Crystal, Space group, Method, Enthalpy of mixing ΔH_mix from the F-43m end members InCuSb and InCuBi [meV/atom]
In2Cu2BiSb, P-4m2, PET-OMat-S (machine-learned potential), 0.209